tetragonal La4CoSn2 (space group I4/mmm, no. 139) by r2SCAN -> E_f -0.60 eV/atom